Simulation summary

gallium nitride (GaN), Ga-site Cr, charge 0, spin 3/2, about C1 symmetry, nucleus: Ga with 4 N at 1.95 to 1.96 Å, 3.2 Å from the atom with the most spin, mean of 2 alike by DD-PBE0 on HSE06 geometries (remark: the isotropic part lacks core polarization) -> gallium-69 contact hyperfine constant 24.4 MHz, axial hyperfine coupling constant b of ⁶⁹Ga (with A∥ = a + 2b) 1.34 MHz
beta-gallium oxide, Ga-site Cr, charge 0, spin 3/2, on the Ga site with 6 O at a mean 2.00 Å, about Cs symmetry, nucleus: Ga with 4 O at 1.83 to 1.87 Å, 3.35 Å from the atom with the most spin, mean of 2 alike by HSE06 (remark: the isotropic part lacks core polarization) -> gallium-69 contact hyperfine constant 11.1 MHz, axial hyperfine coupling constant b of ⁶⁹Ga (with A∥ = a + 2b) 0.81 MHz